DFT results

Calculations on AgBS<sub>2</sub> in R3m, no. 160 with SCAN (remark: doubtful) yield an electron effective mass m* of 0.40 m_0.
With PBE, we obtain for rutile GeO2 in P42/mnm an electron effective mass m* of 0.23 m_0.